DFT results

ordered CdS0.6Se0.4 in C2, Ag(Cd) (site 1 of 3), substituted fraction x = 1/15 by hybrid DFT (HSE06) (remark: doubtful: it includes the strain energy of another functional's geometry) → ΔE_sub 2.49 eV
TiO in Pm, S(O) (site 1 of 9), substituted fraction x = 1/18 by MACE-MPA-0 (machine-learned potential) → ΔE_sub 3.82 eV